Formula	Symmetry	Case	Theory	Remark	Result
CdZn3Te4	Pm	-	MACE-MPA-0 (machine-learned potential)	-	volume 31.5 Å³/atom
orthorhombic barium monogermanide	Cmcm, no. 63	-	PBE+SOC	-	density of states within about 0.2 eV of the Fermi level 0.287 states/eV per atom
rhombohedral BiSbTe3	R3m, no. 160	(0001) in-plane biaxial strain of -2.25%	PBE+D3(BJ)	-	lattice constant a 4.233 Å; lattice constant c 30.80 Å; density 7.437 g/cm³; mean distance to the nearest neighbour 3.042 Å; shortest distance from Bi to its first shell of neighbours 3.044 Å; longest distance from Bi to its first shell of neighbours 3.218 Å
In3AlP2As2	C2	-	PBEsol0	-	calculated smallest direct gap 1.849 eV
HgZnS2	P63mc	-	DFT (PBE)	-	electron effective mass 0.07 m_e
trigonal ordered CdS0.75Te0.25	P3m1, no. 156	-	PET-MAD-S 1.6 (machine-learned potential)	without LO-TO splitting	highest zone-center phonon 291 cm-1
orthorhombic ZrMo3Si2Ge2	Pmm2, no. 25	pressure: 12 GPa	PET-OMat-S (machine-learned potential)	doubtful: it relaxed to a cell whose proportions differ from the given one's by over 8%	volume 15.3 Å³/atom
MgBi2TiO6	R3	-	DFT-LDA	-	volume 12.0 Å³/atom